First-principles data

Calculations on tetragonal Cu2MoZr3 (No. 123) with HSE (remark: doubtful: it includes the strain energy of another functional's geometry) yield a formation energy of -0.05 eV per atom.
With SG4, we obtain for hexagonal ordered LaCl1.5I1.5 (No. 174) (remark: doubtful: it includes the strain energy of another functional's geometry) a formation energy of -2.02 eV per atom.
Calculations on Nb4CuSn (I422) with r²SCAN yield a formation energy of 0.04 eV per atom.
With GGA-PBEsol, we obtain for tetragonal Cu2InNiSn8 (No. 139) a formation energy of 0.00 eV per atom.
Calculations on monoclinic ordered In0.25Ga0.75As (No. 6) with LDA (remark: doubtful: it includes the strain energy of another functional's geometry) yield a formation energy of -0.27 eV per atom.
With r²SCAN, we obtain for ZrCu2 (Cmcm) a formation energy of -0.04 eV per atom.
With MS0, we obtain for monoclinic GeLi2PbSSe3 (No. 8) a formation energy of -0.80 eV per atom.
With GGA-PBEsol, we obtain for tetragonal GeSe5Sr4 (No. 79) a formation energy of -1.68 eV per atom.
With rSCAN, we obtain for trigonal FH2K3 (No. 164) a formation energy of -1.15 eV per atom.
Calculations on hexagonal AsCa2SiZn2 (No. 187) with HSE yield a formation energy of -0.56 eV per atom.
Calculations on tetragonal Cu2Ge4TaTi (No. 99) with r²SCAN-L (remark: doubtful: it includes the strain energy of another functional's geometry) yield a formation energy of -0.21 eV per atom.
Calculations on tetragonal MgPbSb4Si2 (No. 82) with r²SCAN (remark: doubtful: it relaxed to a cell whose proportions differ from the given one's by over 8%) yield a formation energy of 0.07 eV per atom.